(331)-oriented cubic Sc₂OsAu surface (space group Fm3̄m, no. 225) by r2SCAN meta-GGA -> surface energy 1.66 J/m2
triclinic BaSiTe₃ (space group P1̄, no. 2) by r2SCAN+rVV10 -> calculated band gap 1.20 eV
SnPO3F (space group P21/c) by HSE06+D3 -> magnetic moment 0.00 μB/atom
(110)-oriented D022-TiGa₃ surface by r2SCAN meta-GGA -> surface energy 1.45 J/m2
BaCaSn (space group Pnma) by r2SCAN+rVV10 -> magnetic moment 0.00 μB/atom
hexagonal RbBeAs (space group P6₃/mmc, no. 194) by r2SCAN+rVV10 -> shear modulus G 33 GPa, modulus of elasticity 78 GPa
matlockite-type SrClF (space group P4/nmm) by derived from diffusion Monte Carlo on cohesion (with LDA's fixed nodes) and from the RPA on formation and cohesion (on r2SCAN's orbitals) -> RPA underestimation of the cohesive energy 0.23 eV/atom
tetragonal PbSnTe₂ (space group P4/mmm, no. 123) by AFQMC on cohesion (with the RPA's size correction) -> auxiliary-field QMC cohesive energy E_coh 3.22 eV/atom, proportion of the cohesion energy arising from correlation effects 63 %